compound, system, functional, remark, result
CNC(CH2)NC* fragmentation step giving CH2CNC* + CN* on an Ni(111) slab, -, optB88-vdW//rev-vdW-DF2, the same calculation in rev-vdW-DF2 missed its lab check, barrier height from the adsorbed reactant to the transition state 1.50 eV
splitting of CHCC* into CH* + C2* on the mixed aluminum/iridium-terminated IrAl(110) surface, -, RPBE//rev-vdW-DF2, -, barrier height from the adsorbed reactant to the transition state 0.83 eV
the reaction RuH2(PF3)* → RuH2* + PF3* on Al-terminated RuAl(100), -, rev-vdW-DF2, this method missed its lab check, barrier height from the adsorbed reactant to the transition state 1.72 eV
"N atom transfer from adsorbed CH2N to the Al-terminated Al3Ti(110) surface, leaving CH2*", -, rev-vdW-DF2, this method missed its lab check, barrier height from the adsorbed reactant to the transition state 1.13 eV
"H atom transfer from adsorbed CNH2 to the Al-terminated Al3Ta(110) surface, leaving CNH*", -, r²SCAN+rVV10//rev-vdW-DF2, the same calculation in rev-vdW-DF2 missed its lab check, barrier height from the adsorbed reactant to the transition state 1.31 eV
"splitting of adsorbed SiH2N(C(CH3)(NCH3))(CH3) into surface-bound SiH2 and N,N'-dimethylacetamidinate fragments on the CoSi(100) face terminated by both cobalt and silicon", "Me-amd: N,N'-dimethylacetamidinate", rev-vdW-DF2, this method missed its lab check, barrier height from the adsorbed reactant to the transition state 0.14 eV
dissociation of adsorbed SiH2F into adsorbed SiHF and an adsorbed H atom on Si-terminated MnP-type RhSi(011) (axes b < a < c), -, r²SCAN+rVV10//rev-vdW-DF2, the same calculation in rev-vdW-DF2 missed its lab check; the saddle is mainly another motion than the bond's breaking, barrier height from the adsorbed reactant to the transition state 0.15 eV
elementary step CH3CHCH* → CH3CCH* + H* on the Si-terminated (011) surface of PtSi (axes b < a < c), -, RPBE//rev-vdW-DF2, -, barrier height from the adsorbed reactant to the transition state 1.79 eV
the reaction SiH3CH2CHCH2* → CH2CHCH2* + SiH3* on Si-terminated NiSi2(111), -, rev-vdW-DF2, this method missed its lab check, barrier height from the adsorbed reactant to the transition state 1.11 eV; ETS − E(gas-phase reactant) 0.05 eV
reaction MoCp2* → Mo(Cp)* + (Cp)* on Mo(321), -, RPBE//rev-vdW-DF2, "the barrier may be too low, as DFT didn't follow the whole path", barrier height from the adsorbed reactant to the transition state 0.31 eV
the reaction CHOH* → HCO* + H* on Si-terminated tetragonal MoSi2(112), -, RPBE//rev-vdW-DF2, the surface itself rearranges, barrier height from the adsorbed reactant to the transition state 0.77 eV
reaction Zn(C2H5)(hfac)* → Zn(hfac)* + C2H5* on Rh(111), hfac: hexafluoroacetylacetonate, RPBE//rev-vdW-DF2, "the reactant is unbound in this method, so this means little", barrier height from the adsorbed reactant to the transition state 0.13 eV
CHCHC* fragmentation step giving CHC* + CH* on an Ru(0001) slab, -, RPBE//rev-vdW-DF2, -, barrier height from the adsorbed reactant to the transition state 0.94 eV
SiI3N(C(CH3)(NCH3))(CH3)_ad → SiI2N(C(CH3)(NCH3))(CH3)_ad + I_ad on CoSi2(111) (Si termination), -, optB88-vdW//rev-vdW-DF2, "the same calculation in rev-vdW-DF2 missed its lab check; a lower, chelated state may have been missed", barrier height from the adsorbed reactant to the transition state 0.21 eV
"surface reaction C2H2_ads → CHC_ads + H_ads on NiAl(110), Al/Ni termination", -, r²SCAN+rVV10//rev-vdW-DF2, the same calculation in rev-vdW-DF2 missed its lab check, barrier height from the adsorbed reactant to the transition state 1.49 eV; ETS − E(gas-phase reactant) -0.96 eV
elementary step Co(NO)* → Co* + NO* on the Al/Co-terminated CoAl(110) slab, -, RPBE//rev-vdW-DF2, the saddle has no imaginary mode on a rigid slab; may include the slab's own magnetism; an earlier saddle may be higher, barrier height from the adsorbed reactant to the transition state 0.57 eV
"H atom transfer from adsorbed Nb(CH3) to the Si-terminated NbSi2(10-12) surface, leaving Nb(CH2)*", -, optB88-vdW//rev-vdW-DF2, "the same calculation in rev-vdW-DF2 missed its lab check; the barrier may be too low, as DFT didn't follow the whole path", barrier height from the adsorbed reactant to the transition state 1.19 eV
"N atom transfer from adsorbed CH3N to the Si-terminated Mo3Si(110) surface, leaving CH3*", -, RPBE//rev-vdW-DF2, -, barrier height from the adsorbed reactant to the transition state 1.84 eV
bond scission of adsorbed CH3N(CH3)CHCHN(CH3)CH3 that gives CH3N(CH3)CHCN(CH3)CH3* and H* on cobalt (0001), -, RPBE//rev-vdW-DF2, "the reactant is unbound in this method, so this means little", barrier height from the adsorbed reactant to the transition state 0.49 eV
reaction Mo(HN(CH3)2)(N(CH3)2)N* → Mo(N(CH3)2)N* + HN(CH3)2* on Mo/N-terminated β-Mo2N(001), -, RPBE//rev-vdW-DF2, -, barrier height from the adsorbed reactant to the transition state 0.98 eV
reaction Ta((CH3)3CN)(N(CH3)2)2(NH)* → Ta((CH3)3CN)(N(CH3)2)2* + NH* on N-terminated ε-TaN(10-11), -, optB88-vdW//rev-vdW-DF2, the same calculation in rev-vdW-DF2 missed its lab check, barrier height from the adsorbed reactant to the transition state 0.68 eV
the reaction CH3CHO* → CH3CO* + H* on Ir(211), -, rev-vdW-DF2, this method missed its lab check, barrier height from the adsorbed reactant to the transition state 0.03 eV; ETS − E(gas-phase reactant) -1.63 eV
loss of CH3* from Al(CH3)* to leave Al* on the Cu(111) facet, -, RPBE//rev-vdW-DF2, -, barrier height from the adsorbed reactant to the transition state 1.80 eV
the reaction Al(CH3)3* → Al(CH3)2* + CH3* on Al-terminated θ-CuAl2(001) precovered with 15.7 Al per nm², 1.46 nm² cell, RPBE//rev-vdW-DF2, the surface itself rearranges; an adsorbed state may be short-lived; the top lies below the separated reactants or products, barrier height from the adsorbed reactant to the transition state -0.12 eV
the reaction Ti(CH3CH(CH2)CH3)F3* → TiF3* + CH3CH(CH2)CH3* on Al-terminated γ-TiAl(110), -, r²SCAN+rVV10//rev-vdW-DF2, the same calculation in rev-vdW-DF2 missed its lab check; the slab's lower magnetic state isn't used, barrier height from the adsorbed reactant to the transition state 1.13 eV
reaction AlCpCl* → AlCl* + (Cp)* on Al/Sc-terminated Al3Sc(111), -, rev-vdW-DF2, this method missed its lab check, barrier height from the adsorbed reactant to the transition state 0.35 eV
the reaction SiH2N(CH3)2* → SiHN(CH3)2* + H* on Si-terminated IrSi(011) (axes b < a < c), -, r²SCAN+rVV10//rev-vdW-DF2, the same calculation in rev-vdW-DF2 missed its lab check, barrier height from the adsorbed reactant to the transition state 0.54 eV
"fragmentation of surface-bound SiCl2N(C(CH3)(NCH(CH3)2))(CH(CH3)2) into the adsorbates N,N'-diisopropylacetamidinate and SiCl2 on the nickel/silicon-terminated (111) face of NiSi", "iPr-amd: N,N'-diisopropylacetamidinate", r²SCAN+rVV10//rev-vdW-DF2, the same calculation in rev-vdW-DF2 missed its lab check, barrier height from the adsorbed reactant to the transition state 1.00 eV
reaction Ti(N(CH3)2)2(Cp)* → Ti(N(CH3)2)2* + (Cp)* on Si-terminated C54-TiSi2(111), -, optB88-vdW//rev-vdW-DF2, "the same calculation in rev-vdW-DF2 missed its lab check; the barrier may be too low, as DFT didn't follow the whole path; DFT didn't follow the whole path", barrier height from the adsorbed reactant to the transition state 1.27 eV
the reaction cyclo[CH(SiH)CHCHCHCH]* → cyclo[CH(Si)CHCHCHCH]* + H* on Ni-terminated δ-Ni2Si(100) (axes b < a < c), -, optB88-vdW//rev-vdW-DF2, the same calculation in rev-vdW-DF2 missed its lab check, barrier height from the adsorbed reactant to the transition state 0.06 eV
reaction OH* → H* + O* on Sc/Si-terminated ScSi(010) (axes c < a < b), -, rev-vdW-DF2, this method missed its lab check; the program warned about an electronic state, barrier height from the adsorbed reactant to the transition state 1.21 eV
CH3NH* dissociation to CH3* and NH* on the Si termination of ZrSi2(021) (c < a < b setting), -, RPBE//rev-vdW-DF2, -, barrier height from the adsorbed reactant to the transition state 2.38 eV